According to CCSD(T)//ωB97X-D3(BJ), the production of OH⁻ plus CrO2(OH) by dissociative attachment of a free electron to vapor-phase CrO2(OH)2 (remark: not checked against measurements; some of this molecule's thresholds have a large triples correction; spin-contaminated) has a thermodynamic threshold (T = 0 K) of 2.05 eV.
At the PBE0-D3(BJ)//ωB97X-D3(BJ) level, the gas-phase dissociative electron attachment e⁻ + Ni(CO)(CNMe) → Ni(CO)⁻ + CNMe (CNMe: methyl isocyanide) (remark: not checked against measurements) shows a thermodynamic threshold (T = 0 K) of 1.50 eV.
At the PBE0-D3(BJ)//ωB97X-D3(BJ) level, the gas-phase ion-pair formation e⁻ + HfMeCl → HfCl⁺ + CH3⁻ + e⁻ (remark: not checked against measurements) shows a thermodynamic threshold (T = 0 K) of 10.11 eV.
At the r²SCAN-D4//ωB97X-D3(BJ) level, the gas-phase dissociative electron attachment e⁻ + AlH(SiMe3) → Al(SiMe3)⁻ + H (remark: not checked against measurements) shows a thermodynamic threshold (T = 0 K) of 1.77 eV.